First-principles data

Na4LiI5 in Immm, (100) surface, 4.4 Å film
functional: optB88-vdW
remark: doubtful: it includes the strain energy of another functional's geometry
surface energy per unit area: 0.3 J/m²

Mg-Au-In compound Mg2AuIn in P4/mmm, no. 123, neutral Mg monovacancy, 32-site supercell
functional: PBEsol
density of states N(E) averaged over approximately EF ± 0.4 eV: 0.344 states/eV per atom

Nb3Co3GeSi2 in P-6, Ga substituting for Si (next to 3 Co and 6 Nb), 16.7% Ga
functional: PBEsol
total magnetization of the cell: 3.686 Bohr magnetons
maximum site-projected spin moment: 0.404 Bohr magnetons

Ag2BiAlS4 (silver bismuth aluminum sulfide) in Pmn2_1, no. 31, P substituting for S (site 1 of 3), P doping level: 12.5%
functional: r2SCAN
a: 8.081 Å
lattice constant b: 7.294 Å
unit-cell edge length c: 6.566 Å
average nearest-neighbor distance at the 4-coordinate dopant site: 2.457 Å
ΔV_atom/V_atom: 1.356 %

Zr3VIn2C2 (zirconium vanadium indium carbide) in P3m1, no. 156, B substituting for C (next to 3 V and 3 Zr), substitution level 1/8
functional: HSE06
remark: doubtful: it includes the strain energy of another functional's geometry
energy of substitution: -0.1 eV

Zr-Ru-Pd compound Zr6Ru5Pd in Immm, no. 71
functional: PBEsol+DMFT
largest lasting magnetic moment of any d shell in the paramagnetic regime: 0.075 Bohr magnetons
largest instantaneous d-shell magnetic moment: 1.475 Bohr magnetons
mass enhancement factor: 1.065

Bi4Si3O12 in I-43d
functional: r2SCAN
a: 10.31 Å
measured: a = 10.294 Å (eulytite)

Y3ZnGa3Ge2 (yttrium zinc gallium germanide) in P-62m, no. 189, (10-10) surface, thickness t = 12.2 Å
functional: LDA
density of states N(E) averaged over approximately EF ± 0.2 eV: 0.381 states/eV per atom

Tl2Te in P-3m1
functional: r2SCAN
a: 4.831 Å
unit-cell edge length c: 5.395 Å
density: 8.167 g cm⁻³
mean nearest-neighbour (NN) spacing: 3.248 Å
average distance from Tl to its 6 nearest neighbors: 3.360 Å

Sc2RuSn, (110) film, about 9 Å thick (on the ordered crystal's own axes)
functional: HSE06
E_vac − EF: 3.9 eV

KCr3S5 in C2/m
functional: HISS
remark: not the ground state
calculated widest gap in the density of states around EF: 2.120 eV
calculated HOMO-LUMO gap: 2.120 eV
maximum site-projected spin moment: 3.023 Bohr magnetons

Co8N (cobalt nitride) in Fm-3m, no. 225
functional: PBEsol+SOC
density of states N(E) averaged over approximately EF ± 0.2 eV: 1.131 states/eV per atom
maximum site-projected spin moment: 1.870 Bohr magnetons
maximum absolute m_orb over all atomic sites: 0.094 Bohr magnetons

YZrIr in P31m, neutral N interstitial, 27-atom cell
functional: r2SCAN
density of states N(E) averaged over approximately EF ± 0.4 eV: 0.843 states/eV per atom

Ti-Mo-Rh compound Ti3MoRh2 in P-3m1, no. 164
functional: PET-OMat-S (machine-learned potential)
remark: without LO-TO splitting
ω_max(Γ): 260 1/cm

Sn6GeSi5 in Pm, no. 6, Al substituting for Sn (site 3 of 6), substitution level 1/12
functional: HSE06
density of states N(E) averaged over approximately EF ± 0.4 eV: 0.122 states/eV per atom

La2Ga2Sn in P4/mbm, Al substituting for Ga, 1 in 12
functional: r²SCAN+SOC
density of states N(E) averaged over approximately EF ± 0.4 eV: 0.529 states/eV per atom

ScZrTe (scandium zirconium telluride) in P4/nmm, no. 129, (100) surface, thickness t = 12.2 Å
functional: r²SCAN+SOC
density of states N(E) averaged over approximately EF ± 0.2 eV: 0.774 states/eV per atom

Ti4C (titanium carbide) in R-3m, no. 166, (10-11) surface, thickness t = 7.7 Å
functional: r²SCAN+D3(BJ)-ATM
density of states N(E) averaged over approximately EF ± 0.2 eV: 0.944 states/eV per atom

W4S4Te3Se in Cm, no. 8
functional: HSE06+D3(BJ)
remark: doubtful: it includes the strain energy of another functional's geometry
mixing energy relative to WSSe and WSTe in the P-6m2 structure: 2.373 meV atom⁻¹

Cd2SSe in Pmmn, no. 59, (010) surface, thickness t = 11.0 Å
functional: r2SCAN
mean nearest-neighbour (NN) spacing: 2.714 Å
vertical distance between the film's topmost and bottommost nuclei: 8.646 Å
smallest interatomic separation: 2.641 Å

InAlPAs in R3m
functional: r2SCAN
a: 4.091 Å
unit-cell edge length c: 40.18 Å

Mg-Sc-Pd compound MgSc3Pd2 in P4/mmm, no. 123
functional: PBEsol+DMFT
largest lasting magnetic moment of any d shell in the paramagnetic regime: 0.018 Bohr magnetons
largest instantaneous d-shell magnetic moment: 0.745 Bohr magnetons
mass enhancement factor: 1.004

Y-Cu-Al compound Y2Cu3Al2 in C2/m, no. 12
functional: r²SCAN+SOC
E_f: -0.4 eV per atom

CoNi4 in I4/m
functional: r²SCAN+rVV10
remark: doubtful: it includes the strain energy of another functional's geometry
E_f: 0.0 eV per atom